Computed values

We ran r²SCAN on a near-interfacial O_i defect in the SiO2-on-4H-SiC(11-20) structure (7.4 Å from interface 2 inside 4H-SiC, 1 C + 2 Si bonds in charge state +2, 4 Si bonds in charge state -2) (remark: one site in one model; one charge is only metastable; a lower electronic state wasn't relaxed; the same calculation in HSE06 missed its lab check) and found that its thermodynamic transition level ε(+2/+1) relative to the 4H-SiC valence band maximum is -0.45 eV.